Calculated properties

| formula | case | functional | remark | net Ru GPC at 200 °C [atoms/nm²] | net Ru GPC at 300 °C [atoms/nm²] | net Ru GPC at 400 °C [atoms/nm²] |
|---|---|---|---|---|---|---|
| thermal ALD of Ru on Ru(0001) from Ru(acac)3, then B2H6 | doses: 10 Pa for 2 s then 100 Pa for 10 s, with 5 s purges, acac: acetylacetonate | a mean-field microkinetic model on r2SCAN+rVV10//rev-vdW-DF2 (worse than guessing on published processes) | this model missed its lab check; the model has no sink for the precursor's carbon, so any that stays limits growth; no growth of Ru, with solid B favoured; that may be false, as this functional puts deposition too far uphill | 0.00 | 0.00 | 0.00 |